Computed values

According to PBEsol ΔSCF on r²SCAN+rVV10 geometries, an O atom (bonded to C, and to Al of the surface) of intact adsorbed acetylacetone (enol) on AlN(0001) surface with three F atoms per four surface Al atoms (coverage 1.00 per nm²) (remark: its lab check passed, but had no case like this; the slab has an unscreened polarization field; the slab's own field lowers the top's lines by roughly 0.55 eV against the substrate's; a bond of the surface opens) has a core-level O 1s binding energy (from the vacuum level of the adsorbate-free surface, calibrated to one measured line) of 538.62 eV.

According to HISS, Cr on La's site in hexagonal La2O3 (P-3m1) (net spin 1 μB at charge +2 and 2 μB at charge +1) (remark: such values missed their lab check) has a vertical emission energy if radiative (electron capture at charge +2) of 3.12 eV and a vertical photoionization energy (electron release from charge +1) of 5.84 eV.

At the r²SCAN+rVV10 on rev-vdW-DF2 geometries level, an ordered monolayer of the phosphonic acid C6H7O3P (R-PO(OH)2 → RPO3* + H2, R = phenyl) on adsorbate-free Ta(110) surface (remark: this kind of calculation missed its lab check) shows a packing density with the lowest energy per molecule (out of 3.72, 4.35 and 5.21) of 3.72 molecules/nm².

According to rev-vdW-DF2, solid Cr(C7H5F3)(C7H5N) (C7H5F3 has SMILES FC(F)(F)c1ccccc1, C7H5N has SMILES N#Cc1ccccc1) (molecular crystal, space group P21/c, 4 formula units per primitive cell) (remark: this method missed its lab check on differences between like compounds; probably too high, as the crystal has no thermal expansion or disorder) has a sublimation entropy at 298 K and 1 bar of 213 J/(mol K).

At the DFT-HSE06 level, the Al_Si defect near the interface of Si$_3$N$_4$ with the polar faces of Al$_{0.25}$Ga$_{0.75}$N (0.8 Å into the amorphous Si3N4 from interface 2, the N face, (000-1), of Al0.25Ga0.75N against Si3N4, at a site bonded to 4 N) (remark: one site in one model) shows a net spin moment (charge state -1) of 0.00 μB, a length of the Al atom's shortest bond, to N (charge state -1) of 1.789 Å and an intrinsic atomic orbital (IAO) charge of the Al atom (charge state -1) of 1.05 e.

According to LAK on r²SCAN geometries, a Ga atom (bonded to 4 O at 1.80 to 1.85 Å) in amorphous Ga$_2$O$_3$ (defect-free, quenched sample 5) (remark: such values missed their lab check; a learned potential made the glass; the sign means little, as η is near 1) has a quadrupole coupling C_Q of ⁷¹Ga of 13.2 MHz.

According to a mean-field microkinetic model on rev-vdW-DF2 (worse than guessing on published processes), thermal ALD of Pt on Pt(111) from Pt(MeCp)(CH3)3, then H2O (doses: 10 Pa for 2 s then 100 Pa for 10 s, with 5 s purges) (remark: this model missed its lab check; the model has no sink for the precursor's carbon, so any that stays limits growth; no growth of Pt, with solid C favoured; that may be false, as this functional puts deposition too far uphill) has a net Pt growth per cycle (100 °C) of 0.00 atoms/nm², a net Pt growth per cycle (200 °C) of 0.00 atoms/nm² and a net Pt growth per cycle (300 °C) of 0.00 atoms/nm².

According to DFT-r2SCAN, a H–Ge defect pair (H$_{i}$–Ge$_{Si}$) in beta-silicon nitride (net spin 1 μB at charge 0 and 0 μB at charge -1) (remark: it has rearranged away from the named sites; one charge is never the lowest (negative U)) has a mass-weighted displacement ΔQ between the charge states (0/-1) of 2.45 amu^½ Å and a largest displacement of an atom between the charge states (0/-1) of 0.27 Å.